amorphous HfO2 surface with an OH density of 6.7 nm⁻², inhibitor layer of pentanenitrile (bound by BuCN + H* → C5H10N*), 1.19 nm² surface unit cell | r2SCAN+rVV10 (remark: this method missed its lab check on layers' densities and losses; one patch of a glass that a learned potential made; this layer may not form) | reaction energy per newly adsorbed molecule as the surface density rises from 0 to 0.8 molecules/nm²: -1.43 eV | reaction energy per newly adsorbed molecule as the surface density rises from 0.8 to 1.7 molecules/nm²: -1.63 eV | reaction energy per newly adsorbed molecule as the surface density rises from 1.7 to 2.5 molecules/nm²: -1.29 eV | reaction energy per newly adsorbed molecule as the surface density rises from 2.5 to 3.3 molecules/nm²: -1.31 eV | reaction energy per newly adsorbed molecule as the surface density rises from 3.3 to 4.2 molecules/nm²: -0.86 eV
unmodified cobalt (0001), ordered monolayer of the thiol C12H23F3S (R-SH → RS* + ½ H2, R = 12,12,12-trifluorododecyl) | BEEF-vdW on rev-vdW-DF2 geometries (remark: not checked against measurements; a small difference, which magnifies errors) | reaction energy per additional molecule as coverage goes from 3.17 to 3.81 nm⁻² (negative if favourable): -1.9 eV | reaction energy per additional molecule as coverage goes from 3.81 to 4.76 nm⁻² (negative if favourable): -2.0 eV
clean C54-TiSi2(001), inhibitor layer of ethanol (bound by EtOH → C2H5O* + H*), 1.57 nm² surface unit cell | optB88-vdW//r2SCAN+rVV10 (remark: r2SCAN+rVV10 missed its lab check on layers' densities and losses; the slab has a lower form) | reaction energy per newly adsorbed molecule as the surface density rises from 0 to 0.6 molecules/nm²: -2.13 eV | reaction energy per newly adsorbed molecule as the surface density rises from 0.6 to 1.3 molecules/nm²: -2.20 eV | reaction energy per newly adsorbed molecule as the surface density rises from 1.3 to 1.9 molecules/nm²: -2.17 eV | reaction energy per newly adsorbed molecule as the surface density rises from 1.9 to 2.6 molecules/nm²: -2.01 eV | reaction energy per newly adsorbed molecule as the surface density rises from 2.6 to 3.2 molecules/nm²: -1.97 eV | reaction energy per newly adsorbed molecule as the surface density rises from 3.2 to 3.8 molecules/nm²: -1.93 eV
pristine (100) face of TiN, ordered monolayer of the thiol C2H6S (R-SH → RS* + ½ H2, R = ethyl) | rev-vdW-DF2 (remark: not checked against measurements; a small difference, which magnifies errors) | reaction energy per additional molecule as coverage goes from 3.20 to 3.74 nm⁻² (negative if favourable): -1.2 eV | reaction energy per additional molecule as coverage goes from 3.74 to 4.48 nm⁻² (negative if favourable): -1.3 eV